Simulation summary

When TiSn<sub>7</sub>O<sub>16</sub> (C2) is calculated with r²SCAN, the energy of formation is -2.06 eV per atom.

We ran PBEsol on In<sub>3</sub>Al<sub>2</sub>AsSb<sub>4</sub> (C2) and found that its volume is 30.8 Å³ per atom.

We ran PBEsol on Si-site As (site 2 of 2) in ordered Ti<sub>5</sub>Ge<sub>1.5</sub>Si<sub>1.5</sub> (Amm2) (1 of 6 replaced) and found that its density of states within about 0.4 eV of the Fermi level is 0.739 states/eV per atom.

We ran HSE12s on the (11-20) surface plane of Nb3WCN3 (P3m1, #156) (5.9 Å thick film) (remark: doubtful: it includes the strain energy of another functional's geometry) and found that its surface energy is 3.49 J/m².

When ScIrSn (P4/nmm) is calculated with r²SCAN, the lattice constant a is 4.255 Å and the lattice constant c is 6.662 Å.

We ran LDA on Ga-site Al in Zr<sub>5</sub>Ga<sub>3</sub> (P6<sub>3</sub>/mcm) (dopant: Al, 16.7%) and found that its density of states within about 0.4 eV of the Fermi level is 1.045 states/eV per atom.

When Au<sub>3</sub>InBiSb (Amm2) is calculated with r²SCAN, the density of states within about 0.4 eV of the Fermi level is 0.349 states/eV per atom and the energy of mixing from Au3InBi2 and Au3InSb2 in the Cmcm structure is 0.945 meV/atom.

When Li<sub>2</sub>ZrCoCu<sub>2</sub>Al<sub>3</sub> (Amm2) is calculated with PBEsol, the volume is 14.3 Å³ per atom.